Q: What does PBEsol give for Ti diffusion along the Σ5 (310)[001] symmetric tilt grain boundary in fcc Al (remark: the same calculation in r2SCAN missed its lab check)?
A: The Ti_Al–V_Al pair migration barrier along [001] is 1.07 eV, the Ti interstitial(cy) migration barrier along [001] is 1.02 eV and the Ti interstitial(cy) migration barrier along [1-30] is 1.45 eV.